Calculations on Pd₆Ga₂B [Fm-3m] with DFT-r2SCAN yield a Vzz(Pd) of -3.84 ×10²¹ V/m², a quadrupole asymmetry parameter for palladium of 0.00, a magnitude of the Pd quadrupole coupling constant of 61.3 MHz, a Pd NQR frequency ν_NQR (highest line) of 18.4 MHz, a Vzz(Ga) of 0.00 ×10²¹ V/m² and a Vzz(B) of 0.00 ×10²¹ V/m².
With DFT-r2SCAN, we obtain for AcPd₄Cd [F-43m] a Vzz(Ac) of 0.00 ×10²¹ V/m², a Vzz(Pd) of -8.85 ×10²¹ V/m², a quadrupole asymmetry parameter for palladium of 0.00, a magnitude of the Pd quadrupole coupling constant of 141 MHz, a Pd NQR frequency ν_NQR (highest line) of 42.4 MHz and a Vzz(Cd) of 0.00 ×10²¹ V/m².
With DFT-r2SCAN, we obtain for Fe2MnGa [I4/mmm] a Vzz(Ga) of -0.90 ×10²¹ V/m², a quadrupole asymmetry parameter for gallium of 0.00, a magnitude of the Ga quadrupole coupling constant of 3.72 MHz and a Ga NQR frequency ν_NQR (highest line) of 1.86 MHz.
Calculations on YTiP2 [R-3m] with DFT-r2SCAN yield a Vzz(P) of -0.26 ×10²¹ V/m² and a quadrupole asymmetry parameter for phosphorus of 0.00.
With DFT-r2SCAN, we obtain for Ti3Nb2Al3 [Immm] a Vzz(Nb) of 1.45 ×10²¹ V/m², a quadrupole asymmetry parameter for niobium of 0.50, a magnitude of the Nb quadrupole coupling constant of 11.2 MHz and a Nb NQR frequency ν_NQR (highest line) of 1.83 MHz.
With DFT-r2SCAN, we obtain for Gd2Co17 [R-3m] a Vzz(Gd) of 7.53 ×10²¹ V/m², a quadrupole asymmetry parameter for gadolinium of 0.00, a magnitude of the Gd quadrupole coupling constant of 231 MHz and a Gd NQR frequency ν_NQR (highest line) of 116 MHz.
With DFT-r2SCAN, we obtain for LaNi₄ZnGa₂ [R-3m] a Vzz(La) of -16.5 ×10²¹ V/m², a quadrupole asymmetry parameter for lanthanum of 0.00, a magnitude of the La quadrupole coupling constant of 82.2 MHz, a La NQR frequency ν_NQR (highest line) of 17.6 MHz, a Vzz(Zn) of 0.26 ×10²¹ V/m² and a quadrupole asymmetry parameter for zinc of 0.00.
With DFT-r2SCAN, we obtain for CaHf4(PO4)6 [R-3] a Vzz(Ca) of -4.57 ×10²¹ V/m², a quadrupole asymmetry parameter for calcium of 0.00, a magnitude of the Ca quadrupole coupling constant of 4.51 MHz, a Ca NQR frequency ν_NQR (highest line) of 0.967 MHz, a Vzz(P) of -1.13 ×10²¹ V/m² and a quadrupole asymmetry parameter for phosphorus of 0.75.
Calculations on CsRb₂HgF₅ [I4/mcm] with DFT-r2SCAN yield a Vzz(Cs) of -7.33 ×10²¹ V/m², a quadrupole asymmetry parameter for cesium of 0.00, a magnitude of the Cs quadrupole coupling constant of 0.608 MHz, a Cs NQR frequency ν_NQR (highest line) of 0.130 MHz, a Vzz(Rb) of -5.52 ×10²¹ V/m² and a quadrupole asymmetry parameter for rubidium of 0.11.
Calculations on C₈H₆Br₃NO [Pca2₁] with r²SCAN+rVV10 yield a Vzz(O) of -14.3 ×10²¹ V/m², a quadrupole asymmetry parameter for oxygen of 0.30, a magnitude of the O quadrupole coupling constant of 8.86 MHz, an O NQR frequency ν_NQR (highest line) of 2.61 MHz, a Vzz(N) of -6.99 ×10²¹ V/m² and a quadrupole asymmetry parameter for nitrogen of 0.41.
Calculations on BaSrCu₂Sn₄ [Amm2] with DFT-r2SCAN yield a Vzz(Ba) of -3.73 ×10²¹ V/m², a quadrupole asymmetry parameter for barium of 0.63, a magnitude of the Ba quadrupole coupling constant of 21.3 MHz, a Ba NQR frequency ν_NQR (highest line) of 11.3 MHz, a Vzz(Sr) of -1.50 ×10²¹ V/m² and a quadrupole asymmetry parameter for strontium of 0.56.
With DFT-r2SCAN, we obtain for CaAg₃Au [I4mm] a Vzz(Ca) of 2.30 ×10²¹ V/m², a quadrupole asymmetry parameter for calcium of 0.00, a magnitude of the Ca quadrupole coupling constant of 2.27 MHz and a Ca NQR frequency ν_NQR (highest line) of 0.486 MHz.
Calculations on FrTa(PO₄)₂ [C2/m] with DFT-r2SCAN yield a Vzz(Fr) of 8.86 ×10²¹ V/m², a quadrupole asymmetry parameter for francium of 0.30, a Vzz(Ta) of 6.20 ×10²¹ V/m², a quadrupole asymmetry parameter for tantalum of 0.67, a magnitude of the Ta quadrupole coupling constant of 475 MHz and a Ta NQR frequency ν_NQR (highest line) of 96.9 MHz.
With r²SCAN+rVV10, we obtain for RbHg₃Cl₇ [C2/m] a Vzz(Rb) of -6.19 ×10²¹ V/m², a quadrupole asymmetry parameter for rubidium of 0.06, a magnitude of the Rb quadrupole coupling constant of 20.0 MHz and a Rb NQR frequency ν_NQR (highest line) of 9.99 MHz.
Calculations on RbAgSnCl₆ [P-31c] with r²SCAN+rVV10 yield a Vzz(Rb) of -1.89 ×10²¹ V/m², a quadrupole asymmetry parameter for rubidium of 0.00, a magnitude of the Rb quadrupole coupling constant of 6.11 MHz, a Rb NQR frequency ν_NQR (highest line) of 3.06 MHz, a Vzz(Ag) of 2.27 ×10²¹ V/m² and a quadrupole asymmetry parameter for silver of 0.00.
Calculations on ScFeSi [I4/mmm] with DFT-r2SCAN yield a Vzz(Si) of 0.63 ×10²¹ V/m² and a quadrupole asymmetry parameter for silicon of 0.00.
With DFT-r2SCAN, we obtain for Zr₆AuGa [Pm-3] a Vzz(Zr) of 12.3 ×10²¹ V/m², a quadrupole asymmetry parameter for zirconium of 0.39, a magnitude of the Zr quadrupole coupling constant of 52.4 MHz, a Zr NQR frequency ν_NQR (highest line) of 15.3 MHz, a Vzz(Au) of 0.00 ×10²¹ V/m² and a Vzz(Ga) of 0.00 ×10²¹ V/m².
With DFT-r2SCAN, we obtain for Ba₂ZnRhO₆ [Fm-3m] a Vzz(Ba) of 0.64 ×10²¹ V/m², a quadrupole asymmetry parameter for barium of 0.00, a magnitude of the Ba quadrupole coupling constant of 3.64 MHz, a Ba NQR frequency ν_NQR (highest line) of 1.82 MHz, a Vzz(Zn) of -0.058 ×10²¹ V/m² and a quadrupole asymmetry parameter for zinc of 0.00.
Calculations on Cs₂CuBr₇ [I4/mmm] with r²SCAN+rVV10 yield a Vzz(Cs) of -0.15 ×10²¹ V/m², a quadrupole asymmetry parameter for cesium of 0.00, a magnitude of the Cs quadrupole coupling constant of 0.012 MHz, a Cs NQR frequency ν_NQR (highest line) of 0.003 MHz, a Vzz(Cu) of -8.51 ×10²¹ V/m² and a quadrupole asymmetry parameter for copper of 0.00.
With DFT-r2SCAN, we obtain for Ba₅Ho₈Zn₄O₂₁ [I4/m] a Vzz(Zn) of 3.83 ×10²¹ V/m², a quadrupole asymmetry parameter for zinc of 0.30, a magnitude of the Zn quadrupole coupling constant of 11.3 MHz and a Zn NQR frequency ν_NQR (highest line) of 3.34 MHz.
With r²SCAN+rVV10, we obtain for LiPuZrSe₄ [Imma] a Vzz(Li) of 0.01 ×10²¹ V/m², a Vzz(Zr) of -3.27 ×10²¹ V/m², a quadrupole asymmetry parameter for zirconium of 0.78, a magnitude of the Zr quadrupole coupling constant of 13.9 MHz and a Zr NQR frequency ν_NQR (highest line) of 3.82 MHz.
Calculations on C10H16Br2N2Ni [P-1] with r²SCAN+rVV10 yield a Vzz(Ni) of -3.95 ×10²¹ V/m², a quadrupole asymmetry parameter for nickel of 0.47, a magnitude of the Ni quadrupole coupling constant of 15.5 MHz and a Ni NQR frequency ν_NQR (highest line) of 8.02 MHz.
With r²SCAN+rVV10, we obtain for RbLuMnS₃ [Cmcm] a Vzz(Rb) of 2.88 ×10²¹ V/m², a quadrupole asymmetry parameter for rubidium of 0.17, a magnitude of the Rb quadrupole coupling constant of 9.31 MHz, a Rb NQR frequency ν_NQR (highest line) of 4.68 MHz, a Vzz(Lu) of 9.70 ×10²¹ V/m² and a quadrupole asymmetry parameter for lutetium of 0.50.
With DFT-r2SCAN, we obtain for BaPt₄Sn₄ [P4₂/n] a Vzz(Ba) of 14.3 ×10²¹ V/m², a quadrupole asymmetry parameter for barium of 0.00, a magnitude of the Ba quadrupole coupling constant of 81.5 MHz, a Ba NQR frequency ν_NQR (highest line) of 40.7 MHz, a Vzz(Sn) of 7.86 ×10²¹ V/m² and a quadrupole asymmetry parameter for tin of 0.95.